TbScFe2Si4 (P21/m, No. 11), (100)-oriented surface, nonmagnetic calculation by r2SCAN => γ_surf 1.40 J/m²
Cu2Sb-type MnAlGe (P4/nmm), (100) surface by r2SCAN => E_vac − EF 4.60 eV
Ag15CuNbP15N32 (P1, No. 1) by r2SCANh => ΔEf -0.20 eV per atom
V2CN (P63/mmc, No. 194), dilute Cu impurity by r2SCAN => solution enthalpy ΔH_sol of copper 2.90 eV, solution energy of Cu at the solubility limit 2.90 eV, ΔV per Cu atom 1.3 Å³, heat of solution at saturation minus that from the element 0.00 eV
Ru3IrTe8 (Pnma, No. 62) by r2SCAN => mean atomic volume 23.4 Å3/atom
Ni2RuWRe2O12 (Cmmm, No. 65) by r2SCAN => mass density 8.35 g/cc, energy relative to the most stable decomposition products 65 meV per atom, E_coh 5.66 eV per atom, N(EF) 0.11 per eV per atom
Na4NiGe4O6 (F-43m, No. 216) by r2SCAN => net magnetic moment μ 0.00 μB/atom
LiMgMnIn12Al2As16 (Fmm2, No. 42) by r2SCAN+rVV10 => mean atomic volume 26.3 Å3/atom
SbB4Br4 (P4/nnc, No. 126) by r2SCAN+rVV10 => mean atomic volume 23.2 Å3/atom
V4Tc (I4/m, No. 87) by r2SCAN => mass density 7.51 g/cc, energy relative to the most stable decomposition products -2 meV per atom, E_coh 5.24 eV per atom, N(EF) 1.06 per eV per atom
LiTlZn2S4 (I-42m) by HSE06 => calculated Eg^dir 2.42 eV, calculated band gap including spin-orbit coupling 2.40 eV
KTaSeS (P63mc, No. 186) by r2SCAN+rVV10 => mean atomic volume 20.9 Å3/atom
VFe3Co4 (R-3m, No. 166) by r2SCAN => energy by which FM order is favored over the best competing order 46 meV per magnetic atom
CdSnBi2 (I-42d, No. 122) by r2SCAN+rVV10 => modulus of elasticity in shear 14 GPa, modulus of elasticity 36 GPa
CsCu2VSe4 (Ama2) by r2SCAN => mass density 4.83 g/cc, energy relative to the most stable decomposition products -24 meV per atom, E_coh 3.77 eV per atom
NiTeO3 (P63), start: r²SCAN by spin-polarised G0W0 from r2SCAN => energy of the lowest unoccupied d state above the CBM (G0W0 from r2SCAN) 0.00 eV
Ba8Nb7O24 (P3m1, No. 156) by r2SCAN => ΔEf -3.14 eV per atom
TlLa4AlTiTa4O20 (P21, No. 4) by r2SCAN => Wulff shape flatness 1.68, fraction of the Wulff shape covered by the predominant {hkl} family 38 %, mean specific surface energy of the Wulff polyhedron 0.86 J/m²
Zr2Pd2N (P-3m1), (0001) surface by r2SCAN => E_vac − EF 3.99 eV
K3CuTe2 (R-3c, No. 167) by r2SCAN+rVV10 => ΔEf -0.90 eV per atom
ZrNbSe (P4/nmm, No. 129) by r2SCAN+rVV10 => mass density 7.23 g/cc, E_coh 6.11 eV per atom, N(EF) 0.535 per eV per atom
Cu3Ga3Si5P8S4 (I-4, No. 82) by derived from a search for surface states (r2SCAN) (remark: may differ on a face or cut of like energy; a learned potential puts a cut that couldn't be used 0.13 J/m² lower) => surface-to-bulk band gap ratio (semilocal DFT) 0.00 %
Ta4Zn (P21/m, No. 11) by r2SCAN => mean atomic volume 17.3 Å3/atom
KNa11Rh6F36 (P3, No. 143) by r2SCANh => mass density 3.77 g/cc
Cu9O10 (P-1, No. 2), (1-21)-oriented surface by r2SCAN+U+rVV10 => γ_surf 0.99 J/m²
Ti3In2Pb (Pmma, No. 51), (001)-oriented surface, slab: large by the study of adsorption in BEEF-vdW (on RPBE's structures) => Bayesian error estimate σ for the adsorption energy of hydrogen (BEEF-vdW) 0.15 eV, Bayesian error estimate σ for the adsorption energy of nitrogen (BEEF-vdW) 0.35 eV, spread of the difference between the H* and N* binding energies across the BEEF-vdW ensemble 0.21 eV
SrSn3O7 (P-1, No. 2) by r2SCAN => mass density 6.35 g/cc, energy relative to the most stable decomposition products 132 meV per atom, E_coh 4.88 eV per atom
Rb2Sr2Nb3O10 (I4/mmm, No. 139) by r2SCAN+rVV10 => modulus of elasticity in shear 54 GPa, modulus of elasticity 140 GPa
ordered inverse spinel magnesium orthotitanate by HSE06 => calculated Eg^dir 5.23 eV
NaMnW2O8 (P-1, No. 2) by r2SCAN => modulus of elasticity in shear 23 GPa, modulus of elasticity 58 GPa
Tl2ThTe3 (C2/m, No. 12), (001)-oriented surface, same orientation, cut at a different position by r2SCAN (remark: may be polar) => γ_surf 0.51 J/m²
LiHfCu4 (F-43m) by r2SCAN => ΔEf -0.09 eV per atom